Calculations on the coincidence interface of RuAl(110) with N-terminated TiN(111) (matched at 13:21 surface cells, rotated by 11.3°, TiN strained by 1.7% and -1.2%) with RPBE (remark: not checked against measurements; an idealized interface) yield a work of separation for cleavage within the RuAl, with its interfacial layer left attached of 3.84 J/m².

Calculations on the coincidence interface of RuAl(110) with Ta-terminated WC-type TaN(0001) (domain-matched at 6:10 surface unit cells, 24.7° twist, TaN carrying strains of 1.6% and -0.5%) with DFT-r2SCAN (remark: not checked against measurements; an idealized interface) yield a work of separation for cleavage within the RuAl, with its interfacial layer left attached of 4.23 J/m².